Within PBEsol, polar Pca2₁ Hf₀.₅Zr₀.₅O₂ containing La on 6.25% of cation sites together with compensating O-site vacancies on 1.56% of O sites (film orientation (111), biaxial strain +1%, one Hf₁₅Zr₁₅La₂O₆₃ SQS, switching path: uniform, via Pbcm, oxygen through the cation planes) (remark: the same calculation in r2SCAN+rVV10 missed its lab check; real films switch at far lower fields) is found to have an intrinsic coercive field from the maximum slope of the switching path, forward of 17.6 MV/cm and a backward-switching intrinsic E_c, from the steepest gradient of the energy–polarization path of 16.5 MV/cm.
Within HSE06, a peroxide O-O dimer (self-trapped holes, defect charge +2) in amorphous In-Ga-O (1:5 In:Ga) (within a few Å of a VBM O site, initial bond lengths: O–Ga 1.81 and 1.98 Å, O–In 2.07 Å) (remark: a learned potential made the glass; not checked against measurements, and a related check on crystals missed; one site in one model) is found to have a transition level (+2/0) below E_c of 2.24 eV and a transition level (+2/0) above E_v of 0.95 eV.
Within transition-state theory on optB88-vdW//r2SCAN+rVV10, bis(ethylcyclopentadienyl)ruthenium adsorbed on a full inhibitor layer of ethanol (bound by EtOH → C2H5O* + ½ H2; 4.7 per nm²) on bare Cu(111) (1.48 nm² cell, gas at 10 Pa) (remark: not checked against measurements; with estimated vibrations) is found to have a log10 of the equilibrium fractional coverage by the intact molecule at 250 °C, ignoring reactions of -8.0.
Mo on Cd's site in wurtzite CdSe [P63mc] was studied in DD-RSH-CAM, where its zero-phonon transition energy for electron capture by the q = +2 defect equals 1.13 eV, its lattice relaxation energy for electron capture by the +2 charge state equals 0.50 eV, its mean phonon energy E_ph for capture of an electron by the +2 charge state equals 22 meV, its lower bound on the Huang–Rhys factor S for electron capture in charge state +2 equals 22.9, its classical electron capture barrier ΔE_b (initial charge +2) equals 0.19 eV and its PL peak position for radiative electron capture by the +2 charge state equals 0.63 eV.
a free-standing (110) film of 6 cation layers cut from tetragonal (P42/nmc) Hf0.5Zr0.5O2 (indexed on a 3.6 × 3.6 × 5.2 Å cell, Hf and Zr in alternate planes, with 1 HCl taken up on each face per 26 Å² cell) was studied in HSE06 on r2SCAN+rVV10 geometries (remark: not checked against measurements; it may have no barrier to the lower form; sensitive to the arrangement of H; only metastable), where its absolute value of the vacuum-level discontinuity across the film equals 0.01 eV and its ionization energy shift with respect to the bare film (referenced to the bulk band edge, average of both faces) equals -0.41 eV.
Within HSE06 on r2SCAN geometries, a Zn atom (bonded to 4 O; to 5 O without the defect; 2.50 Å from the defect) at an O vacancy (charge +2; the missing O was bonded to 1 Ga and 3 Zn; nearest metals Zn at 2.0 Å, Zn at 2.5 Å, Zn at 2.7 Å, Ga at 2.8 Å and Ga at 3.1 Å) in amorphous In-Ga-Zn-O (In:Ga:Zn = 1:3:6) (remark: such values missed their lab check; a learned potential made the glass; includes a lasting rearrangement of the glass) is found to have a ⁶⁷Zn quadrupolar coupling constant C_Q of 36.6 MHz.
Within r2SCAN ΔSCF on r2SCAN+rVV10 geometries, an O atom (bonded to H and C, and to Zr of the surface) of intact adsorbed acetic acid on pristine monoclinic ZrO₂(1̄11) (θ = 0.75 nm⁻²) (remark: its lab check passed, but had no case like this; at best metastable, as a reacted form is lower) is found to have an O 1s core-level binding energy (CLBE, from the surface's pre-adsorption vacuum level, aligned to one measured peak) of 538.39 eV, an O 1s relative binding energy (substrate line set to zero) of 3.24 eV, an O 1s BE shift from the substrate line (initial-state part only) of 1.75 eV and a final-state (screening) contribution to the O 1s binding energy shift from the substrate line of 1.49 eV.
Within ωB97M-V//ωB97X-D3(BJ), the gas-phase dissociative ionization e⁻ + InMe2(NCO) → InMe2⁺ + NCO + 2 e⁻ (remark: not checked against measurements) is found to have a thermochemical threshold at 0 K of 9.99 eV.
The reaction Si-O + HBr → Si-Br + H-O of one molecule with one Si-O bond in a-SiO₂ (attack at the Si of one SiO4 unit, 1.6 Å bond taken as typical, leaving O shared by 2 Si with a bridging angle of 165°) was studied in rev-vdW-DF2 on r2SCAN+rVV10 geometries (remark: not checked against measurements; a learned potential made the glass), where its energy of the unreacted molecule adjacent to the bond vs. the isolated molecule and guest-free glass equals -0.40 eV.
an isolated Br⁰–Pt⁰ atom pair (lowest state found, head-on (180° c.m. scattering), c.m. energies) was studied in scalar-relativistic Hartree-Fock (remark: not checked against measurements; lacks spin-orbit coupling, which matters here), where its turning-point distance for a collision energy of 1 eV equals 1.923 Å, its turning-point distance for a collision energy of 3 eV equals 1.825 Å, its turning-point distance for a collision energy of 10 eV equals 1.644 Å, its turning-point distance for a collision energy of 30 eV equals 1.430 Å and its turning-point distance for a collision energy of 100 eV equals 1.172 Å.
the reaction Rh(acac)3(g) + 3/2 Al(CH3)3(g) → Rh(s) + 3/2 Al(acac)(CH3)2(g) + 3/2 Hacac(g) + 3/4 C2H4(g) (Hacac: acetylacetone (enol), acac: acetylacetonate) was studied in r2SCAN+rVV10//rev-vdW-DF2 (remark: this method missed its lab check, putting depositions too far uphill), where its reaction energy (electronic) equals -2.85 eV, its Gibbs reaction energy at 200 °C, all gases at 1 bar each equals -3.82 eV, its Gibbs reaction energy at 300 °C, all gases at 1 bar each equals -4.00 eV and its Gibbs reaction energy at 400 °C, all gases at 1 bar each equals -4.19 eV.
Ru(C₂H₅)(CO) adsorbed on the Ru(101̄1) surface was studied in rev-vdW-DF2, where its d_C–H of the adsorbed species equals 1.20 Å and its d_C–O of the adsorbed species equals 1.25 Å.
An F atom (in a molecule with no bond to the surface; bonded to C; one of 6 alike) of intact adsorbed hexafluoroacetylacetone (enol) on hydroxyl-covered (0001) face of alpha-Al₂O₃ bearing 15.3 bridged OH groups per square nanometre (θ = 0.73 nm⁻²) was studied in r2SCAN ΔSCF on r2SCAN+rVV10 geometries (remark: its lab check passed, but had no case like this; at best metastable, as a reacted form is lower; less sure, as electrons probably drifted into a level that the hole pulls down), where its F 1s core-level binding energy (CLBE, from the surface's pre-adsorption vacuum level, aligned to one measured peak) equals 693.50 eV.
Within scalar-relativistic r2SCAN, an isolated pair of neutral V and Zr atoms (lowest electronic state found, spin-unrestricted) is found to have a number of excess majority-spin electrons at a distance of 0.6 Å of 1, a number of excess majority-spin electrons at a distance of 0.7 Å of 1, a number of excess majority-spin electrons at a distance of 0.8 Å of 1, a number of excess majority-spin electrons at a distance of 0.9 Å of 1, a number of excess majority-spin electrons at a distance of 1 Å of 1 and a number of excess majority-spin electrons at a distance of 1.1 Å of 1.
the F⁻ + RuF₅⁺ ion-pair channel of gas-phase RuF₆ under electron impact was studied in ωB97M-V//ωB97X-D3(BJ) (remark: not checked against measurements), where its thermochemical threshold at 0 K equals 10.55 eV.
A Ga atom (neighbours O at 1.83, 1.88 and 1.93 Å; H at 1.53 Å; nearest metal In at 2.99 Å; 1.53 Å from the defect) at an O vacancy holding two H (charge 0; as two H on metals; the missing O was bonded to 1 In, 1 Ga and 1 Zn; nearest metals Ga at 2.0 Å, Zn at 2.2 Å, In at 2.2 Å, Ga at 3.0 Å and Zn at 3.7 Å) in amorphous InGaZnO4 of low density (4.75 g/cm³) was studied in HSE06 ΔSCF on r2SCAN geometries (remark: not checked against measurements; a learned potential made the glass), where its Ga 2p core-level binding energy shift relative to the Ga average in the defect-free film equals -0.18 eV.
the electron-attachment-induced fragmentation of vapor-phase CFBr₃ into CBr₃⁻ and neutral F was studied in r2SCAN-D4//ωB97X-D3(BJ) (remark: not checked against measurements), where its thermochemical threshold at 0 K equals 2.05 eV.
a near-interface Si dangling bond with three N back-bonds at Si₃N₄ on both polar faces of GaN (depth 1.0 Å in a-Si₃N₄ from interface 2 with the N face (0001̄) of GaN) was studied in r2SCAN (remark: one site in one model; one charge is only metastable; the same calculation in HSE06 missed its lab check), where its Fermi level position above the GaN VBM where the stable charge state changes between +1 and 0 equals 2.37 eV and its Fermi level position above the GaN VBM where the stable charge state changes between 0 and -1 equals 2.71 eV.
Within r2SCAN ΔSCF on HSE06 geometries, a Si atom (bonded to 1 H at 1.47 Å, 2 O at 1.62 to 1.63 Å and 1 Si at 2.39 Å; bonded to the added H; 0.1 Å into the amorphous SiO2 from the Si/SiO2 interface at the channel's upper face) at interstitial H (charge +1; 1.3 Å into the amorphous SiO2 from the Si/SiO2 interface at the channel's upper face) in a stack of HfO₂/SiO₂ (IL)/Si(001) (remark: atoms' shifts narrowly missed their lab check; one small model of the interface; the frozen core made Si's shifts 12% too large in test molecules; includes this model's interface dipole) is found to have a Si 2p BE shift (zero at the mean line inside defect-free Si) of 2.09 eV.
Within rev-vdW-DF2, a single Nb-for-W substitution in a freestanding 2H-WSe₂ monolayer strained in plane to ε_xx = ε_yy = −2% is found to have a preferred charge state when the Fermi level lies at the middle of the band gap of -1 e.
a substrate-free HfO₂ film with a thickness of 12 cation layers, cut parallel to the (110) plane of the polar Pca21 crystal (polar axis along c, clean surfaces) was studied in r2SCAN+rVV10 (remark: this method missed its lab check), where its percentage change from bulk in the separation of cation layers 1 and 2 (labelled from the surface inwards, mean of upper and lower faces) equals -17.2 %, its percentage change from bulk in the separation of cation layers 2 and 3 (labelled from the surface inwards, mean of upper and lower faces) equals 7.5 %, its percentage change from bulk in the separation of cation layers 3 and 4 (labelled from the surface inwards, mean of upper and lower faces) equals -4.5 %, its percentage change from bulk in the separation of cation layers 4 and 5 (labelled from the surface inwards, mean of upper and lower faces) equals 1.7 %, its percentage change from bulk in the separation of cation layers 5 and 6 (labelled from the surface inwards, mean of upper and lower faces) equals -1.1 % and its percentage change from bulk in the separation of cation layers 6 and 7 (labelled from the surface inwards, mean of upper and lower faces) equals 0.6 %.
the gas-phase reaction HfCpCl3 + Si(CH3)(OSiH3)3 → Hf(CH3)CpCl2 + SiCl(OSiH3)3 (second reactant: a molecular model of a methyl; surface modeled: a low-k organosilicate) was studied in ωB97X-D3(BJ), where its new Hf–C bond length in the first product equals 2.20 Å, its Mayer bond order between the newly bonded Hf and C atoms in the first product equals 1.08, its Hirshfeld partial charge on the Hf atom of the first product equals 0.59 e, its distance between the newly bonded Si and Cl atoms in the second product equals 2.06 Å, its Mayer bond index for the Si-Cl bond formed in the second product equals 1.12 and its Hirshfeld partial charge on Si at the reaction center of the second product equals 0.57 e.
Within DD-PBE0, H_O (one H on an O site) in amorphous In-Ga-Zn oxide with In:Ga:Zn = 4:1:1 (per-site values, averaged) (remark: a learned potential made the glass; not checked against measurements; in r2SCAN it would probably ionise first at some sites) is found to have a minimum barrier for a single hop converting M–H to hydroxyl, q = +1 of 1.24 eV and a minimum one-step diffusion barrier for H hopping between metal neighbors in the +1 charge state of 1.60 eV.
Within rev-vdW-DF2, Cp adsorbed on Mo(321) is found to have a q_Bader(ads) of -0.52 e, a ΔΦ (after minus before adsorption) at one adsorbate per 1.11 nm² of -0.46 eV and a largest harmonic frequency of the adsorbed species of 3140 cm^-1.
Within transition-state theory on rev-vdW-DF2//r2SCAN+rVV10, the reaction Ru(cymene)(chd) → Ru(chd)* + cymene* (Ru(cymene)(chd) = (1,3-cyclohexadiene)(p-cymene)ruthenium) on bare C54-TiSi2(001) (1.57 nm² cell, gas at 10 Pa) (remark: this method missed its lab check on sticking probabilities; a by-product's leaving isn't counted; a higher saddle may lie on the way; a lower path may exist; its electronic state is in doubt; other bonds change too; the adsorbed molecule has a nearly broken bond; the product can fall back, so it assumes a further step that takes 1 s; the saddle covers only part of the step; the saddle may be that of another motion; the slab has a lower form; with estimated vibrations) is found to have a base-10 logarithm of the per-site net rate in s⁻¹ at 150 °C, assuming no competing reactions of 3.8, a base-10 logarithm of the per-site net rate in s⁻¹ at 250 °C, assuming no competing reactions of 3.9, a base-10 logarithm of the per-site net rate in s⁻¹ at 350 °C, assuming no competing reactions of 3.4 and a base-10 logarithm of the per-site net rate in s⁻¹ at 450 °C, assuming no competing reactions of 3.0.
The H–C complex (Hᵢ–C(Si)) in 4H-SiC (most stable geometry for each charge state) was studied in HSE06 (remark: its two charges lie on unlike sites or axes; not checked against measurements), where its (0/-1) charge transition level above the VBM at -1.5% hydrostatic volume change equals 2.621 eV, its (0/-1) charge transition level above the VBM at +1.5% hydrostatic volume change equals 2.547 eV, its defect level E(0/-1) − E_v, (001) biaxial strain of -2% equals 2.627 eV, its defect level E(0/-1) − E_v, (001) biaxial strain of +2% equals 2.368 eV, its Fermi level above E_V at which the stable charge state changes between 0 and -1, for the lowest-energy defect orientation at -1% strain under uniaxial stress along [100] equals 2.543 eV and its Fermi level above E_V at which the stable charge state changes between 0 and -1, for the lowest-energy defect orientation at +1% strain under uniaxial stress along [100] equals 2.523 eV.
the reactant-side complex (gas-phase ligand exchange, MoO₂Br₂ + AlH(CH₃)₂ → MoH(O)₂Br + Al(CH₃)₂Br) (calculated as a singlet) was studied in ωB97X-D3(BJ), where its d(Al–Br) for the bond formed by the reaction equals 3.93 Å and its Al-Br MBO (bond formed on reaction) equals 0.00.
Within HSE06 on r2SCAN geometries, Te-doped Si₃Ge (P-4m2, 2.08% of Si sites substituted, 7.5×10²⁰ cm⁻³) (ordered alloy, periodic array of neutral dopants, site beside 2 Si and 2 Ge, at the undoped r2SCAN lattice, site symmetry mm2, no spin-orbit coupling) (remark: this method missed its lab check; another form is close in energy, and other methods may prefer it) is found to have a calculated Δ(E_C − E_V) on doping for the host-like band edges of -0.042 eV.
Within r2SCAN+rVV10, the reaction H(surface) + HF(g) → F(surface) + H2(g) on Si(111):H, one H on each top Si atom, after substituting F for 7.8 H per nm² (in-plane supercell area: 1.15 nm2) (remark: this method missed its lab check on metals) is found to have a mean energy of reaction for building up this coverage from zero of -0.98 eV and a mean differential reaction energy over the coverage step from 5.2 per nm² to this coverage of -0.93 eV.
An O atom (bonded to 1 In, 1 Ga and 2 Zn; 2.64 Å from the defect) at interstitial H (charge -1; as H on metal; nearest metals Zn at 1.6 Å, Zn at 1.9 Å, Zn at 2.6 Å, Ga at 2.8 Å and Zn at 3.2 Å) in amorphous In-Ga-Zn oxide (In:Ga:Zn = 1:1:2) was studied in HSE06 on r2SCAN geometries (remark: such values missed their lab check; a learned potential made the glass; usually not the lowest form at this charge), where its ¹⁷O quadrupole coupling C_Q (eQV_zz/h) equals 3.18 MHz.
Within CCSD(T)//PBE0-D3(BJ), the gas-phase reaction Hf(OMe)3(OiPr) → Hf(OH)(OMe)3 + propene (remark: not checked against measurements) is found to have a ΔrH(298 K) of 66.6 kJ mol⁻¹.
Within r2SCAN+rVV10, I41/amd TiO₂ (anatase) as a freestanding (110) slab 18 cation layers thick (unpassivated) (remark: not checked against measurements) is found to have a cation layer 7–8 spacing (surface layer = 1, avg. of both sides) of 1.285 Å, a cation layer 8–9 spacing (surface layer = 1, avg. of both sides) of 1.376 Å and a cation layer 9–10 spacing (surface layer = 1, avg. of both sides) of 1.296 Å.